Computed values

formula; space group; case; functional; remark; result
HfO2; Pca2_1, no. 29; Sr_{Hf}-H_{i} complex, charge -1, C1 symmetry, atom: the defect's H, with 1 O, 1 Sr and 1 Hf as neighbours; DFT (r2SCAN); the structure may be metastable in r2SCAN; "highest local vibrational mode (LVM) frequency with only this atom allowed to move 3483 cm^-1; Einstein wavenumber along the intermediate principal axis (all other atoms fixed) 941 cm^-1; lowest principal Einstein frequency of the atom with the rest of the lattice held fixed 795 cm^-1"
third intermediate in the aqueous cleavage of the Si-N bond of Si(NH2)2(OH)-NHSiH3 (a cluster model of silicon nitride) by acid hydrolysis with H3O⁺; -; "2 further explicit waters, etchant at 1 mol/L, associative path; at this point: adduct"; ωB97M-V/SMD//B3LYP-D4; -; "Wiberg bond index of the Si–N bond to the leaving group 0.69; IAO charge on the central Si atom 1.77 e; intrinsic atomic orbital (IAO) charge of the departing nitrogen -1.20 e"
bare Ti(0001); -; ordered monolayer of the amine C6H7N (R-NH2 → RNH2*, R = phenyl), 3.85 molecules per nm², 2 per cell; optB88-vdW on rev-vdW-DF2 geometries; "not checked against measurements; r2SCAN+rVV10's magnetism here may be an artefact; noisy by about 0.05 eV"; work function Φ of the uncoated substrate 4.58 eV
clean W(110); -; gain peak (mostly the symmetric C-H stretch of CH3 bonded to C) in the infrared difference spectrum (after less before, reacting groups only, field normal to the surface, 20 cm-1 line width) of the step EtSH → SEt* + H* (EtSH dissociates at a bond to H), supercell cross-section 1.1 nm²; r2SCAN+rVV10; "not checked against measurements; the product may have lower forms"; IR intensity increase ΔI per cell, as one line of the same peak height 4.2 km/mol
indium gallium oxide (amorphous, 1 In per 1 Ga); -; "O atom (bonded to 3 In; 2.70 Å from the defect) at an O vacancy with one H 3.7 Å away (charge -1; as H on metal; the missing O was bonded to 1 In and 2 Ga; the metals nearest to the vacant site are In at 1.5 Å, In at 2.0 Å, In at 2.4 Å, In at 3.3 Å and Ga at 3.3 Å)"; DFT (r2SCAN); "such values missed their lab check; a learned potential made the glass; it may ionize in a larger cell; metals trap two of the electrons, and in HSE06 such forms are almost never as stable as charge +1"; "NQCC C_Q for ¹⁷O 4.85 MHz; quadrupole asymmetry parameter η 0.12"
amorphous-phase In2O3; -; "O atom (of a hydroxyl; neighbours In at 2.14 Å (which has 5 O), In at 2.28 Å (5 O), In at 2.34 Å (6 O); H at 1.027 Å; 1.03 Å from the defect) at interstitial H (charge +1; as a hydroxyl; nearest metals In at 2.6 Å, In at 2.7 Å, In at 2.7 Å, In at 2.9 Å and In at 2.9 Å), broadened by 1 eV, energy scale aligned to the experimental peak of ZnO"; r2SCAN with a full core hole; "not checked against measurements; a learned potential made the glass"; "O K-edge absorption intensity at the top of peak 1 of 2 (as a cross section) 0.76 Mb; peak absorption cross section at the oxygen K edge (2nd peak out of 2) 1.50 Mb"
Re_2 cluster on α-Al2O3(0001) hydroxylated with 15.3 bridging OH per nm²; -; most stable isomer lying flat on the surface; r2SCAN+rVV10; "may include a change of the surface itself; the flat form isn't level"; "d_min(Re-Re) in the cluster 2.11 Å; nearest-neighbour distance to surface O 2.15 Å; total Bader charge of the cluster 0.04 e; net spin magnetisation of the cluster by Hirshfeld partitioning 0.1 μ_B; adhesion energy relative to the free cluster frozen in its supported geometry (positive = bound) 1.57 eV"
zinc-blende InP; F-43m; Be on In's site next to P on In's site, charge +1, Cs symmetry, atom: the defect's P, with 4 P as neighbours; DFT (r2SCAN); "further local modes may be missing; the cell may be too small"; "single-atom spring constant k_max along the stiffest direction with all other atoms clamped 11.6 eV/Å²; middle eigenvalue of the on-site force-constant matrix with all other atoms held fixed 11.2 eV/Å²; lowest eigenvalue of the single-atom Hessian (all other atoms frozen) 11.0 eV/Å²"
reaction HF* → F* + H* on Al/Cu-terminated θ-CuAl2(101); -; -; RPBE//rev-vdW-DF2; not checked against measurements; energy of reaction with all species adsorbed separately -1.45 eV
the reaction MoO2F2* → MoOF2* + O* on Mo(110) precovered with 14.3 Al per nm²; -; 1.12 nm² cell; harmonic transition-state theory on RPBE//rev-vdW-DF2; may be too fast, as any rise to the separated fragments isn't counted; log10 of the reactive sticking probability at 300 °C 0.0
CH2CH2I adsorbed on Ru(0001) already carrying 11.8 F adatoms per square nanometre; -; cell cross-section 1.02 nm^2; rev-vdW-DF2; -; "minimum adsorbate–surface C–Ru distance 2.17 Å; minimum adsorbate–surface I–Ru distance 2.70 Å; max. C-H bond length (adsorbate) 1.10 Å; internal C-C bond length of the adsorbate 1.49 Å; C-I bond length of the adsorbed species 2.18 Å"
amorphous In-Ga-Zn oxide (In:Ga:Zn = 3:1:1); -; "Zn atom (neighbours O at 1.96, 1.99, 2.04 and 2.43 Å; H at 1.60 Å; nearest metal Ga at 2.91 Å; 1.6 Å from the defect) at an O vacancy holding one H (charge -1; as H on metal; the missing O was bonded to 2 In and 2 Zn; nearest metals Zn at 1.7 Å, Zn at 1.9 Å, In at 2.4 Å, Zn at 2.5 Å and Ga at 3.2 Å)"; LAK on r2SCAN geometries; "such values missed their lab check; a learned potential made the glass; it may ionize in a larger cell; metals trap two of the electrons, and in HSE06 such forms are almost never as stable as charge +1; includes a lasting rearrangement of the glass"; "nuclear quadrupole coupling constant C_Q of ⁶⁷Zn 18.9 MHz; quadrupole asymmetry parameter η 0.34"
clean wurtzite ZnO(10-10); -; ordered monolayer of the carboxylic acid C7HF5O2 (R-COOH → RCOO* + H*, R = pentafluorophenyl, H* on a surface anion); optB88-vdW on rev-vdW-DF2 geometries; "not checked against measurements; a small difference, which magnifies errors"; "ΔE_rxn per additional molecule for a coverage change from 2.39 to 2.98 nm⁻² (exothermic if negative) -3.1 eV; ΔE_rxn per additional molecule for a coverage change from 2.98 to 3.98 nm⁻² (exothermic if negative) -2.2 eV"
amorphous SiO2 on amorphous InGaZnO4; -; "O atom (bonded to 2 Si at 1.63 to 1.66 Å with an angle of 131°; 1.5 Å from the defect's centre; 5.4 Å into the amorphous SiO2 from the interface) at interstitial H (charge +1; 4.1 Å into the amorphous SiO2 from the interface) in a stack"; r2SCAN ΔSCF on HSE06 geometries; "atoms' shifts narrowly missed their lab check; one small model of the interface"; O 1s core-level shift relative to the same atom in the defect-free structure 1.60 eV
amorphous Na2Si2O5; -; reaction Na-O + H2 → Na-H + H-O of one molecule with one Na-O bond, at one 2.41 Å bond picked for a low transition state, with the attacked Na bonded to 4 O, and the leaving O to 1 Si and 4 Na at angles of 76°, 89°, 112° and 137° to the bond; r2SCAN+rVV10; "barely checked against measurements; a learned potential made the glass; other bonds change too; probably about 0.2 eV too low, to judge by coupled cluster on molecules; the search is unsure in glasses with a metal; includes the molecule's move from another atom, where it may react more easily"; activation barrier ΔE‡ referenced to the molecule's most stable precursor state at the bond 1.31 eV
a-InGaZnO (In:Ga:Zn = 2:1:2); -; "O atom (bonded to 1 In and 2 Zn; 3.09 Å from the defect) at interstitial H (charge -1; as a hydroxyl; nearest metals Zn at 2.5 Å, In at 2.7 Å, In at 2.8 Å, In at 3.0 Å and Zn at 3.1 Å)"; DFT (r2SCAN); "not checked against measurements; a learned potential made the glass; metals trap two of the electrons, and in HSE06 such forms are almost never as stable as charge +1; includes a lasting rearrangement of the glass; without the cell's charged background, about 0.2 eV higher per unit of positive charge; with the core hole its sign may differ"; "initial-state contribution to the O 1s binding energy shift from the average over O atoms in the defect-free film -0.40 eV; O 1s binding energy shift without final-state effects, relative to the same atom in the absence of the defect -0.24 eV"
BN; F-43m, no. 216; Mn_{B} center, charge -1, spin 5/2, about Td symmetry, nucleus: B with 4 N at 1.56 to 1.57 Å, 3.61 Å from the atom with the most spin, mean of 6 alike; hybrid DFT (HSE06); -; "CQ(¹¹B) -0.17 MHz; spin density integrated over the atom's Voronoi cell 0.001 electrons"
layered hexagonal phase of AlN containing magnesium at 8.33% and silicon at 8.33% of the cation sites, constrained to stay flat; -; film constrained in plane to the (0001) net of the wurtzite phase, equibiaxial strain 0%, alloy modeled by one Al40Mg4Si4N48 SQS; DFT (PBEsol); not checked against measurements; "a-axis lattice parameter 3.119 Å; lattice parameter c 4.406 Å"
a-InGaZnO (In:Ga:Zn = 3:1:2); -; "O atom (neighbours Zn at 1.97 Å (which has 4 O), In at 2.09 Å (6 O), In at 2.22 Å (4 O), In at 2.33 Å (6 O); 3.73 Å from the defect) at an O vacancy holding one H (charge -1; as H on metal; the missing O was bonded to 3 In and 1 Ga; nearest metals In at 2.0 Å, Ga at 2.1 Å, In at 2.2 Å, In at 2.2 Å and Zn at 3.3 Å)"; HSE06 ΔSCF on r2SCAN geometries; "not checked against measurements; a learned potential made the glass; it may ionize in a larger cell; metals trap two of the electrons, and in HSE06 such forms are almost never as stable as charge +1; without the cell's charged background, about 0.2 eV higher per unit of positive charge"; O 1s BE shift vs. mean O BE of the defect-free film -0.62 eV
indium gallium oxide (amorphous, 2 In per 1 Ga); -; "O atom (bonded to 3 In and 1 Ga; 2.77 Å from the defect) at an O vacancy holding one H (charge -1; as H on metal; the missing O was bonded to 2 In and 1 Ga; nearest metals In at 1.9 Å, In at 2.0 Å, Ga at 2.8 Å, In at 3.4 Å and In at 3.4 Å)"; DFT (r2SCAN); "not checked against measurements; a learned potential made the glass; it may ionize in a larger cell; metals trap two of the electrons, and in HSE06 such forms are almost never as stable as charge +1; includes a lasting rearrangement of the glass; without the cell's charged background, about 0.2 eV higher per unit of positive charge; with the core hole its sign may differ"; "initial-state contribution to the O 1s binding energy shift from the average over O atoms in the defect-free film -0.13 eV; O 1s binding energy shift without final-state effects, relative to the same atom in the absence of the defect -0.09 eV"
bare (10-10) β-Si3N4; -; "Cl atom (bonded to B, and to Si of the surface; one of 2 alike) of intact adsorbed BCl3, adsorbate coverage of 0.76 per nm²"; r2SCAN on r2SCAN+rVV10 geometries; "at best metastable, as a reacted form is lower; a bond of the surface opens"; "Bader charge on Cl in the ground state -0.68 e; Bader atomic charge q(Cl) in the core-hole final state, hole charge counted 0.00 e; increase in the adsorbate's Bader electron population with the core hole (an overestimate of the charge transfer) 0.22"
free-standing (-111) slab of monoclinic (P21/c) ZrO2 with 6 cation layers; -; each face with 2 H2O taken up, 1 Sr-for-Zr substitution plus 1 O vacancy per 44 Å² cell, dopants at the surface; PBEsol on r2SCAN+rVV10 geometries; "not checked against measurements; includes a lasting rearrangement of the host"; dopant formation energy with rock-salt SrO as source and monoclinic ZrO2 as sink -0.531 eV per Sr
(101) surface of α-cristobalite SiO2 with 4.9 Q³ silanols/nm²; -; "band of the Si-O stretch of O bonded to Hf and Si (mixed with the Hf-O stretch of O bonded to Hf and Si; one mode per cell) at the reacting site before the step Hf-O-H* + SiH(NMe2)3 → Hf-O-SiH(NMe2)2* + HNMe2 (earlier: HfCl4 binds at O-H and loses Cl as HCl, then H2O replaces the grafted group's Cl with OH, releasing HCl (three times)), supercell cross-section 1.6 nm²"; DFT (PBEsol); "not checked against measurements; rough, from few k-points"; infrared band strength per cell, summed over the two in-plane axes 33 km/mol
a-InGaZnO (In:Ga:Zn = 1:2:1); -; "O atom (bonded to 2 In, 1 Ga and 1 Zn; 2.91 Å from the defect) at an O vacancy holding one H (charge -1; as H on metal; the missing O was bonded to 1 In and 2 Zn; nearest metals Zn at 1.7 Å, Zn at 1.9 Å, In at 2.3 Å, Ga at 3.3 Å and Ga at 3.7 Å)"; DFT (r2SCAN); "not checked against measurements; a learned potential made the glass; metals trap two of the electrons, and in HSE06 such forms are almost never as stable as charge +1; without the cell's charged background, about 0.2 eV higher per unit of positive charge; with the core hole its sign may differ"; "initial-state contribution to the O 1s binding energy shift from the average over O atoms in the defect-free film 0.22 eV; O 1s binding energy shift without final-state effects, relative to the same atom in the absence of the defect 0.20 eV"
polar orthorhombic (Pca21) Hf0.5Zr0.5O2 with La on 6.25% of the cation sites and Ta on 6.25% of the cation sites; -; (001) film at -2% biaxial strain, one quasi-random Hf14Zr14La2Ta2O64 cell, uniform polarization reversal through the tetragonal structure; DFT (r2SCAN); "the same calculation in r2SCAN+rVV10 missed its lab check; real films switch at far lower fields"; "Ec (intrinsic, max. path slope, forward) 10.1 MV/cm; intrinsic switching field from the maximum slope of the energy path, backward 11.4 MV/cm"
F at a subsurface interstitial site of the Si/Ti-terminated Ti5Si3(0001) surface; -; most favorable subsurface site in the 2.15–4.3 Å depth range for the most weakly adsorbed atom at a coverage of 4.2 F atoms per nm² (2 per supercell), the rest left on the surface; rev-vdW-DF2; this method missed its lab check on pure metals; ΔE vs. F(ads) 0.05 eV
Y3Al5O12 garnet; -; Ag_{Y} center, each chemical potential set to the energy per atom of the pure element; hybrid DFT (HSE06); "a hybrid suits this metal reservoir poorly; not checked against measurements"; "formation energy (EF = Eg/2) 9.89 eV; q minimizing the formation energy E_f(q) at EF = Eg/2 above the VBM -2 e; formation energy at the VBM for charge state +2 10.84 eV; formation energy at the VBM for charge state +1 11.27 eV; formation energy at the VBM for charge state 0 11.90 eV; formation energy at the VBM for charge state -1 13.39 eV"
amorphous In-Ga-Zn oxide (In:Ga:Zn = 1:4:1); -; "O atom (bonded to 2 In, 1 Ga and 1 Zn; 3.21 Å from the defect) at interstitial H (charge -1; as H on metal; nearest metals In at 1.9 Å, Ga at 1.9 Å, Zn at 2.6 Å, Ga at 2.8 Å and Zn at 3.1 Å)"; HSE06 on r2SCAN geometries; "such values missed their lab check; a learned potential made the glass; usually not the lowest form at this charge; includes a lasting rearrangement of the glass"; NQCC C_Q for ¹⁷O -2.43 MHz
F2/GaN(10-10), clean surface; -; coverage 1.01 per nm², reacted: split into 2 × F (on Ga), 1 F-F bond opened; r2SCAN+rVV10; -; shortest F-Ga bond length between adsorbate and surface 1.75 Å
Ni(cyclo[C(CHCH3)CHCHCHCH])* → Ni* + cyclo[C(CHCH3)CHCHCHCH]* on Al-terminated Ni2Al3(10-11); -; -; r2SCAN+rVV10//rev-vdW-DF2; "the same calculation in rev-vdW-DF2 missed its lab check; the surface itself rearranges"; Ea from the adsorbed reactant 1.53 eV
Ga at an W site in a-WSi2; -; avg. over sites; PBEsol on r2SCAN geometries; "not checked against measurements; a learned potential made the glass; some hops differ from the host atom's; only 2 sites gave a value; sites were chosen for an easy hop of the host's atom"; "binding energy with an adjacent tungsten vacancy, positive when binding is favorable 0.15 eV; activation energy offset from tungsten self-diffusion by vacancy hopping (migration energy difference minus vacancy binding energy) -1.52 eV"
conversion of CH* + O* to OH* + C* on the Ir(100) slab; -; -; r2SCAN+rVV10//rev-vdW-DF2; the same calculation in rev-vdW-DF2 missed its lab check; activation energy Ea (reference: reactants adsorbed separately) 1.55 eV